DFT results

Within GFN1-xTB (tight binding), MoW3S6Se2 (Imm2, orthorhombic) (+1% biaxial strain in the (010) plane) is found to have a mh* (harmonic average over directions) of 0.871 m₀, an E(ε) − E(0) of 2.313 meV atom⁻¹ and a mean biaxial stress (tension positive) of 2.078 GPa.
Within r2SCAN, GeSi2O6 (C222, orthorhombic) (-0.5% uniaxial strain along [001]) (remark: doubtful) is found to have a mh* (harmonic average over directions) of 2.780 m₀.
SnTi2Ba3O9 (Cmmm, orthorhombic) (-2% biaxial strain in the (001) plane) was studied in PBE (remark: doubtful), where its mh* (harmonic average over directions) equals 1.155 m₀.
AlGa4BP6 (Cm, monoclinic) was studied in PBEsol, where its mh* (harmonic average over directions) equals 0.297 m₀.
Within GLLB-SC, ZrSi3O8 (Fmm2, orthorhombic) (-1.5% biaxial strain in the (100) plane) (remark: doubtful) is found to have a mh* (harmonic average over directions) of 2.672 m₀.
Within PBEsol, NaLaHf2O6 (P4/mmm) (remark: doubtful) is found to have a mh* (harmonic average over directions) of 1.619 m₀.
Within PBEsol, ordered Ba0.75Sr0.25Te (Pm-3m, cubic) (+2% uniaxial strain along [110], other dimensions held) is found to have a mh* (harmonic average over directions) of 0.359 m₀, an E(ε) − E(0) of 2.745 meV atom⁻¹ and a uniaxial stress σ (positive in tension) of 1.066 GPa.
Within PBE+U, VTa3O10 (Pm, monoclinic) (remark: doubtful) is found to have a mh* (harmonic average over directions) of 2.531 m₀.
ZrAlYO5 (Amm2, orthorhombic) (at 6 GPa) was studied in r2SCAN, where its mh* (harmonic average over directions) equals 1.980 m₀.
Within PBE, ordered Hf0.25Ti0.75O2 (P2/m, monoclinic) (-1.5% biaxial strain in the (001) plane) is found to have a mh* (harmonic average over directions) of 2.911 m₀, an E(ε) − E(0) of 4.719 meV atom⁻¹ and a mean biaxial stress (tension positive) of -4.548 GPa.
Rb2GeSe3 (C2/m, monoclinic) (-2.4% uniaxial strain along [001], other dimensions held) was studied in LDA, where its mh* (harmonic average over directions) equals 1.307 m₀.
MgCdSiGeO6 (R3) was studied in PBE (remark: doubtful), where its mh* (harmonic average over directions) equals 2.581 m₀.
Within RPBE, monoclinic Li2ZrO3 (C2/c) (remark: doubtful) is found to have a mh* (harmonic average over directions) of 1.500 m₀.
NbTaK2O6 (P4/mmm, tetragonal) (at 2 GPa) was studied in rev-vdW-DF2 (remark: doubtful), where its mh* (harmonic average over directions) equals 1.536 m₀.
Within LDA, SbFeO2F2 (C2/c, monoclinic) (+2% biaxial strain in the (100) plane, other dimensions held) (remark: doubtful: the k-points may have missed a band edge, or a crossing of bands) is found to have a mh* (harmonic average over directions) of 1.346 m₀.
ordered Ge1.5Si1.5N4 (P-6, hexagonal) (+3.6% biaxial strain in the (0001) plane) was studied in LDA (remark: doubtful), where its mh* (harmonic average over directions) equals 1.835 m₀.
ordered Na0.5Li0.5Se (P3m1, trigonal) was studied in PBEsol (remark: doubtful: the gap is so narrow that the bands may be inverted), where its mh* (harmonic average over directions) equals 0.919 m₀.
ordered Hf0.25Zr0.75O2 (Amm2, orthorhombic) was studied in PBEsol (remark: doubtful), where its mh* (harmonic average over directions) equals 1.617 m₀.
Within r2SCAN, HgNa2I4 (I-4, tetragonal) (+2% biaxial strain in the (001) plane, other dimensions held) is found to have a mh* (harmonic average over directions) of 1.080 m₀.
cubic CsGeCl3 (Pm-3m) was studied in PBEsol, where its mh* (harmonic average over directions) equals 0.056 m₀, its G_VRH equals 17.10 GPa, its VRH-averaged elastic modulus E equals 43.46 GPa, its single-crystal elastic constant C11 equals 67.99 GPa and its single-crystal elastic constant C12 equals 13.43 GPa.
Within PBE, SnSiO4 (P2) (+1.5% uniaxial strain along [010], other dimensions held) (remark: doubtful) is found to have a mh* (harmonic average over directions) of 5.545 m₀.
SnCdO2 (P4/nmm, tetragonal) (at 0.5 GPa) was studied in LDA, where its mh* (harmonic average over directions) equals 0.650 m₀.
MoWS2Se2 (Pm, monoclinic) (-1.5% biaxial strain in the (001) plane) was studied in r2SCAN, where its mh* (harmonic average over directions) equals 0.871 m₀.
Within r2SCAN, Hf2ZrSiO8 (R3m) (remark: doubtful) is found to have a mh* (harmonic average over directions) of 7.659 m₀.